Calculated properties

With DFT-r2SCAN, we obtain for cubic MnCoIrGe (F-43m) a μ_0M of 1.12 T and a spin polarization at the Fermi level of 83 %.
Calculations on monoclinic Rb5TlCl6 (C2/m) with r2SCAN shifted to the HSE06 gap + spin-orbit coupling yield a long-wavelength refractive index of 1.64, an electronic contribution to the dielectric constant of 2.68, a refractive index at a wavelength of 589 nm of 1.66, a long-wavelength Δn of 0.000, a birefringence value (Δn) at λ = 589 nm of 0.001 and a ν_d of 32.